Simulation summary

| crystal | case | method | remark | result |
|---|---|---|---|---|
| monoclinic hafnium oxide | substitutional Ba impurity at the Hf site next to a substitutional F impurity at the O site, charge 0, spin 1/2, on the O site with 3 Hf at a mean 2.08 Å, about C1 symmetry, nucleus: F with 2 Hf at 2.06 to 2.19 Å and 1 Ba at 2.40 Å, part of the defect, 4.95 Å from the atom with the most spin | HSE06 | this charge is never the stable one | Voronoi atomic spin population ρ 0.000 electrons |
| 4H-silicon carbide | substitutional O impurity at the C site next to a substitutional Sc impurity at the Si site, 4H polytype, charge 0, spin 1/2, on the hexagonal site of C and the quasi-cubic site of Si, about C1 symmetry, nucleus: Sc with 1 O at 2.05 Å and 3 C at 2.11 to 2.15 Å, part of the defect, 3.05 Å from the atom with the most spin | r2SCAN on HSE06 geometries | - | Voronoi atomic spin population ρ 0.093 electrons |
| silicon | substitutional Ga impurity next to a substitutional Pt impurity, charge 0, spin 1/2, about Cs symmetry, nucleus: Si with 4 Si at 2.35 to 2.36 Å, 5.88 Å from the atom with the most spin, mean of 2 alike | HSE06 | - | Voronoi atomic spin population ρ 0.029 electrons; Ns↑ − Ns↓ in the atom's PAW sphere 0.003 electrons; site-projected net spin of p character (PAW sphere) 0.011 electrons; d-orbital spin population in the atom's PAW sphere 0.001 electrons |